Calculated properties

compound & space group & case & theory & remark & γ_surf [J m-2] \\
\hline
(110)-oriented Pd4Te surface & P-421c, tetragonal & d_slab = 15.2 Å & r²SCAN+SOC & doubtful: it includes the strain energy of another functional's geometry & 0.75 \\
(010)-oriented Sc5S6 surface & C2/m, monoclinic & d_slab = 16.3 Å & vdW-DF3-opt2 & doubtful: it includes the strain energy of another functional's geometry & 1.66 \\
(100)-oriented TiIrAl2 surface & I-4m2, tetragonal & d_slab = 7.8 Å & MS-B86bl & doubtful: it includes the strain energy of another functional's geometry & 1.87 \\
(110)-oriented LaYAgAl surface & P4mm, tetragonal & d_slab = 7.6 Å & r²SCAN+SOC & - & 1.02 \\
(100)-oriented Pt2AgGa2 surface & P4/mbm, tetragonal & d_slab = 11.1 Å & r2SCAN & - & 1.52 \\
(001)-oriented Co2PdNi6 surface & C2/m, monoclinic & d_slab = 7.1 Å & EAM (force field) & - & 2.14 \\
(101)-oriented Cu2SiSe4 surface & I-42m, tetragonal & d_slab = 4.7 Å & PET-OMat-S (machine-learned potential) & - & 0.22 \\
(100)-oriented FeIr2Rh surface & I4/mmm, tetragonal & d_slab = 5.7 Å & HSE06 & doubtful: it includes the strain energy of another functional's geometry & 2.89 \\
(110)-oriented Fr2Pd3Te4 surface & Fmmm, orthorhombic & d_slab = 6.0 Å & PET-MAD-S 1.6 (machine-learned potential) & - & 0.47 \\
InGa3AlP5 & Cm & (010) surface, 5.9 Å film & r2SCAN & - & 0.93 \\
MoP (molybdenum monophosphide) & I41md, tetragonal & (110) slab, d_slab = 4.5 Å & r²SCAN+SOC & - & 2.05 \\
(110)-oriented TbPd2Sn surface & Fm-3m, cubic & d_slab = 4.7 Å & PET-OMat-S (machine-learned potential) & - & 0.79 \\
(11-20)-oriented AgTlO2 surface & R-3m, rhombohedral & d_slab = 12.0 Å & HSE06 & doubtful: it includes the strain energy of another functional's geometry & 0.52 \\
(101)-oriented BaRuP surface & P4/nmm, tetragonal & d_slab = 14.9 Å & HSE06 & doubtful: it includes the strain energy of another functional's geometry & 0.94 \\
(001)-oriented CaNiGa2 surface & Cmcm, orthorhombic & d_slab = 6.9 Å & HSE06 & doubtful: it includes the strain energy of another functional's geometry & 1.19 \\
(100)-oriented CaFe2SiP surface & I4mm, tetragonal & d_slab = 5.8 Å & PBEsol & - & 2.06 \\
(11-20)-oriented Pt2AuZn7 surface & P3m1, trigonal & d_slab = 8.5 Å & r2SCAN & - & 0.96 \\
(10-10)-oriented CaCuAs surface & P-62m, hexagonal & d_slab = 17.5 Å & MACE-MPA-0 (machine-learned potential) & - & 0.83 \\
BaTiSe3 (barium titanium selenide) & P3m1, trigonal & (11-20) slab, d_slab = 9.0 Å & LDA & doubtful: it includes the strain energy of another functional's geometry & 0.19 \\
HfCoSi & Pnma & (010) surface, 3.8 Å film & LDA & doubtful: it includes the strain energy of another functional's geometry & 2.73 \\
(001)-oriented Sc2TiMnSi2 surface & P-4m2, tetragonal & d_slab = 7.0 Å & MS0 & doubtful: it includes the strain energy of another functional's geometry & 1.13 \\
Ag3AsS4 (silver tetrathioarsenate) & I-42m, tetragonal & (100) slab, d_slab = 11.3 Å & PET-OMat-S+D3(BJ) (machine-learned potential) & - & 0.53 \\
(100)-oriented Ba4SbTe2Br surface & I4/mmm, tetragonal & d_slab = 10.3 Å & PBEsol & - & 0.30 \\
(100)-oriented Ag2TeI4 surface & I4/m, tetragonal & d_slab = 16.0 Å & r2SCAN & - & 0.20 \\
(0001)-oriented Sc3Zr surface & P63/mmc, hexagonal & d_slab = 10.1 Å & r²SCAN+D3(BJ)-ATM & - & 1.60 \\
LaNiCuAl2 & P4/nmm & (100) surface, 8.4 Å film & PBEsol & - & 1.36 \\
(10-11)-oriented Cu3Si2 surface & R-3m, rhombohedral & d_slab = 9.3 Å & PBEsol & - & 1.34 \\
(100)-oriented Pt5Al surface & C2/m, monoclinic & d_slab = 17.2 Å & HSE06 & doubtful: it includes the strain energy of another functional's geometry & 1.65 \\
(100)-oriented orthorhombic CaNbO3 surface & - & d_slab = 5.6 Å & PBEsol & - & 1.29 \\
(110)-oriented TmCrO4 surface & I41/amd, tetragonal & d_slab = 5.0 Å & r2SCAN & doubtful & 0.79 \\
(001)-oriented Sc2SbSe surface & Pnma, orthorhombic & d_slab = 20.2 Å & r²SCAN-L & doubtful: it includes the strain energy of another functional's geometry & 1.29 \\
BiO2 (dibismuth tetroxide) & C2/c, monoclinic & (001) slab, d_slab = 14.6 Å & r²SCAN+D3(BJ) & - & 1.48 \\